Simulation summary

Crystal  Symmetry  Theory  Result
RbHgIF2  P21/m  r2SCAN+rVV10  electron density of states mass 0.63 m_e; effective density of conduction states at 300 K 1.3e+19 per cm³; distance to the next conduction band 1.40 eV; hole mass 7.3 m_e; hole density of states mass 15 m_e; effective density of valence states at 300 K 1.4e+21 per cm³
Rb₃Li₂HgF₉  #164  HSE06 hybrid DFT  sizes of the largest moments within atomic spheres (Hg) 0.58 μB; sizes of the largest moments within atomic spheres (F) 0.24 μB
Y₄PTe₂S  #10  r2SCAN+rVV10  absorption of a small sphere in water (400 to 700 nm) 20 μm²/μm³; absorption of a small sphere in water (700 to 1350 nm) 13 μm²/μm³
low cordierite Mg₂Al₄Si₅O₁₈  -  r2SCAN meta-GGA  bulk over shear modulus 2.44; longitudinal sound speed 9.07 km/s; transverse sound speed 4.67 km/s; mean sound speed 5.23 km/s; Debye temperature 655 K; minimum lattice thermal conductivity 1.8 W/(m K)
TaMo₂Se₄S₂  #160  r2SCAN+rVV10  log moment slope with log volume 1.25; hydrostatic bulk modulus 39.9 GPa
Rb₂KVCl₆  #12  r2SCAN+U+rVV10  quadrupole coupling size (K) 1.14 MHz; highest NQR line (K) 0.593 MHz; field gradient Vzz (V) 7.54 ×10²¹ V/m²; field gradient's asymmetry (V) 0.07; quadrupole coupling size (V) 9.48 MHz; highest NQR line (V) 2.03 MHz
C18H12N2O4  C2/c  r2SCAN+rVV10  mean Bader charge (C) 0.01 e; mean Bader charge (H) 0.08 e; mean Bader charge (O) -0.50 e; mean Bader charge (N) 0.36 e
BaZrAs₂  #160  r2SCAN+rVV10  plasma frequency 1.87 eV; rms Fermi velocity 4.60 ×10⁵ m/s; resistivity times mean free path 68.2 ×10⁻¹⁶ Ω m²; lowest plasma frequency 1.25 eV; highest plasma frequency 2.11 eV; resistivity times mean free path along best axis 55.2 ×10⁻¹⁶ Ω m²
δ-Y₂S₃  -  r2SCAN meta-GGA  hole mass (at 38° from a) 0.98 m_e; hole mass (along b) 1.1 m_e; hole mass (at 38° from the normal to the ab plane) 2.5 m_e
Sc4PtGa3  Pmm2  r2SCAN meta-GGA  states at the Fermi level per eV per atom of its element (Sc 3d) 0.77; states at the Fermi level per eV per atom of its element (Pt 5d) 0.12; states at the Fermi level per eV per atom of its element (Ga 4s) 0.016; states at the Fermi level per eV per atom of its element (Ga 4p) 0.28
NaSeBr₄  #2  r2SCAN+rVV10  electrons per atom (filled shells, Se 4p) 3.5; electrons per atom (filled shells, Br 4p) 5.3; band centre from the valence band top (filled shells, Br 4p) -2.20 eV
(N₂H₆)Cl₂  #205  HSE06 hybrid DFT  theoretical least direct gap 6.92 eV; theoretical band gap with spin-orbit coupling 6.88 eV
Tl₂HfI₂Br₄  #12  r2SCAN+rVV10  electrons per atom (filled shells, Tl 6s) 2.0; band centre from the valence band top (filled shells, Tl 6s) -3.68 eV; electrons per atom (filled shells, Tl 6p) 0.8; electrons per atom (filled shells, Hf 5d) 2.5; electrons per atom (filled shells, I 5p) 5.2; band centre from the valence band top (filled shells, I 5p) -1.16 eV
K₂UCl₈  #12  r2SCAN + spin-orbit coupling  r2SCAN gap with the coupling 0.27 eV
CsBaPS₄  #62  r2SCAN+rVV10  distance to the next valence band 0.00 eV
Cs₄RbPu₃O₁₂  #139  r2SCAN meta-GGA  mean electron mass 2.40 electron masses
Ba₄Bi₃CuO₁₂  #229  r2SCAN meta-GGA  nearest neighbours (Bi–O) 2.11 Å; nearest neighbours (Cu–O) 2.14 Å; nearest neighbours (Ba–O) 3.00 Å
C9H6BrNO  C2/c  r2SCAN+rVV10  volume 10.5 Å³ per atom
SrZn₃Al  #107  r2SCAN meta-GGA  field gradient Vzz (Sr) 1.73 ×10²¹ V/m²; field gradient's asymmetry (Sr) 0.00; quadrupole coupling size (Sr) 12.8 MHz; highest NQR line (Sr) 2.13 MHz; field gradient Vzz (Al) 0.67 ×10²¹ V/m²; field gradient's asymmetry (Al) 0.00
Cs2WBr2Cl4  I4/mmm  r2SCAN+U+rVV10 shifted to the HSE06 gap  refractive index at 589 nm (across c) 2.01; refractive index at 589 nm (along c) 1.99
Hf₃Zr₃FeAl₂  #189  r2SCAN meta-GGA  states at the Fermi level 0.95 per eV per atom
KPbCoCl₅  #15  r2SCAN+U+rVV10  sizes of spin moments (with spin-orbit coupling, Co) 2.59 μB
Ag₃SiSe₄  #121  r2SCAN+rVV10  unscreened plasma energy of free electrons 2.22 eV; least unscreened plasma energy over polarisations 2.06 eV; lowest plasmon 1.44 eV; width of clear window above plasmon 0.18 eV; sunlight absorbed by an opaque piece 73 %; daylight through a 10 nm film 85 %
AcZrSbO₆  #163  r2SCAN meta-GGA  electrons per atom (filled shells, Sb 5s) 0.7; band centre from the valence band top (filled shells, Sb 5s) -6.96 eV; electrons per atom (filled shells, Sb 5p) 1.0; band centre from the valence band top (filled shells, Sb 5p) -3.98 eV; electrons per atom (filled shells, O 2p) 5.0; band centre from the valence band top (filled shells, O 2p) -1.65 eV
Fe₂TiV₃(PO₄)₆  #1  r2SCAN+U  shear modulus 44.5 GPa; Young's modulus 121 GPa; Poisson ratio 0.36; density 3.36 g/cm³; hydrostatic bulk modulus 142 GPa; universal anisotropy index 1.8
Zn₂TaMoO₆  #11  r2SCAN+U  sizes of spin moments (with spin-orbit coupling, Mo) 1.73 μB
Ca5Au10Cd2  Cmce  r2SCAN meta-GGA  states at Fermi level with spin-orbit coupling 0.25 per eV per atom
Ca₃PdN  #221  r2SCAN meta-GGA  permittivity at 633 nm (ε1) 9.7; permittivity at 633 nm (ε2) 10
NaIn₂NpBr₆  #146  r2SCAN+U  electrons per atom (filled shells, Br 4p) 5.4; band centre from the valence band top (filled shells, Br 4p) -2.46 eV
HfTaTe4  C2/m  r2SCAN+rVV10  mean interband ε2 from 800 to 2500 nm 15
ZrSnF₆  #225  r2SCAN + spin-orbit coupling  valence spin splitting 0.00 meV; valence spin splitting coefficient α 0.00 eV Å; conduction spin splitting 0.00 meV; conduction spin splitting coefficient α 0.00 eV Å
Hf₂CuAl  #38  r2SCAN meta-GGA  unscreened plasma energy of free electrons 4.15 eV; least unscreened plasma energy over polarisations 3.17 eV; lowest plasmon 16.43 eV; plasmonic quality −ε1/ε2 at 633 nm 0.09; sunlight absorbed by an opaque piece 45 %; daylight through a 10 nm film 36 %